[r²SCAN ΔSCF on r²SCAN+rVV10 geometries] clean GaAs(110) slab, surface As atom (bonded to 3 Ga, and to B of the adsorbate; 0.2 Å below the adsorbate-free surface's top heavy atom) beside intact adsorbed BF3, surface coverage 0.74 nm⁻² (remark: its lab check passed, but had no case like this): core-level As 3d5/2 binding-energy shift (relative to the substrate's own line) = 0.13 eV, initial-state part of the As 3d5/2 shift (relative to the substrate's own line) = -0.07 eV, final-state (screening) part of the As 3d5/2 shift (relative to the substrate's own line) = 0.20 eV